{"compound": "Fe2CoPd", "space_group": "P-6m2", "method": "DFT-LDA", "total magnetic moment per atom [μ_B/atom]": 1.76}
{"compound": "Sc4SbTe2Se", "space_group": "I4/mmm", "method": "MACE-MPA-0 (machine-learned potential)", "formation energy per atom [eV atom⁻¹]": -1.19}
{"compound": "trigonal Ga1 N2 Y1", "space_group": "P3m1", "method": "DFT-LDA", "formation energy per atom [eV atom⁻¹]": -1.10}
{"compound": "Hf2InN", "space_group": "R3m", "method": "DFT (PBEsol)", "N(E) within ~0.2 eV of E_F [states/eV per atom]": 0.375, "mean Fermi velocity ⟨v_F⟩ [10⁵ m/s]": 4.612}
{"compound": "trigonal In3 Pd2", "space_group": "P-3m1", "method": "PET-OMAD-S (machine-learned potential)", "cell volume per atom [A^3/atom]": 19.6}
{"compound": "cubic tellurium hexafluoride (TeF6)", "space_group": "Im-3m", "system": "external pressure of 6 GPa", "method": "evGW0@r²SCAN", "computed energy band gap [eV]": 11.08}
{"compound": "rhombohedral Br2 Pb2 S1", "space_group": "R-3m", "method": "r²SCAN+rVV10", "formation energy per atom [eV atom⁻¹]": -1.01}
{"compound": "monoclinic Cd1 Pb6 Se8 Sn1", "space_group": "P2/m", "method": "SevenNet-0 (machine-learned potential)", "cell volume per atom [A^3/atom]": 28.9}
{"compound": "tetragonal Hf1 Te1", "space_group": "P4/nmm", "system": "biaxially strained by +3.6% in the (001) plane", "method": "r²SCAN+D3(BJ)", "strain perpendicular to the (001) plane [%]": -4.015}
{"compound": "monoclinic Ba2 O6 Y1 Zr1", "space_group": "C2/m", "method": "r2SCAN meta-GGA", "a [Å]": 10.52, "b-axis lattice constant [Å]": 6.070, "cell parameter along the c axis [Å]": 6.110, "density [g/cm3]": 5.751, "average nearest-neighbour interatomic distance [Å]": 2.238, "conventional unit cell angle β [degrees]": 125.4}
{"compound": "orthorhombic ordered Ga0.5Al0.5P0.625As0.375", "space_group": "Pmm2", "system": "external pressure of 8 GPa", "method": "DFT (PBEsol)", "photon energy at which the absorption coefficient reaches 10 μm⁻¹ [eV]": 2.884, "optical reflectivity at a wavelength of 589 nm [%]": 32.31, "589 nm refractive index": 3.634, "k (589 nm)": 0.052, "193 nm refractive index": 1.379}
{"compound": "orthorhombic sodium selenate (Na2SeO4)", "space_group": "Cmcm", "system": "uniaxial [010] strain of +1.5%", "method": "r2SCAN meta-GGA", "hole conductivity effective mass (directional harmonic mean) [mₑ]": 3.236, "strain energy [meV/atom]": 0.868, "uniaxial stress (+ tensile, − compressive) [GPa]": 1.028}